First-principles data

wurtzite-structure GaN containing 8.33 at.% strontium and 8.33 at.% tin relative to total cations, no applied stress, one SQS realization with cell contents Ga40Sr4Sn4N48 by r2SCAN (remark: not checked against measurements) => clamped static relative permittivity perpendicular to the c axis 10.76, εzz (static, z ∥ c) at constant strain 12.06
wurtzite-phase Al0.67Sc0.33N in which arsenic occupies 8.33% of the anion positions, no applied stress, one SQS realization with cell contents Al32Sc16N44As4 by r2SCAN => clamped static relative permittivity perpendicular to the c axis 10.81, εzz (static, z ∥ c) at constant strain 14.03
wurtzite-structure GaN containing 16.7 at.% lithium and 16.7 at.% tantalum relative to total cations, no applied stress, one SQS realization with cell contents Ga32Li8Ta8N48 by PBEsol (remark: not checked against measurements; the gap is narrow, which makes responses unsure) => clamped static relative permittivity perpendicular to the c axis 13.24, εzz (static, z ∥ c) at constant strain 17.98